First-principles data

hybrid DFT (HSE06) predicts that a Hf atom (bonded to 5 O at 1.95 to 2.19 Å; 3.7 Å from the defect's centre; 2.4 Å into the amorphous HfO2 from the interface) at a Si dangling bond (backed by three Si) (charge 0; spin moment 1 μB; 0.7 Å into the Si from the interface) in a stack of HfO2-on-silicon system with (001) substrate orientation (remark: one small model of the interface) has an intrinsic-atomic-orbital (IAO) charge of Hf (ground state) of 1.54 e. DFT-PBEsol predicts that cubic zinc selenide (F-43m, No. 216) (pure shear stress on the (111) plane in the [1-10] direction) has a true shear stress (at 21% shear strain) of 3.72 GPa, a true shear stress (at 24.5% shear strain) of 4.05 GPa, a true shear stress (at 28% shear strain) of 4.31 GPa, a true shear stress (at 31.5% shear strain) of 4.51 GPa, a true shear stress (at 35% shear strain) of 4.63 GPa and a true shear stress (at 38.5% shear strain) of 4.65 GPa.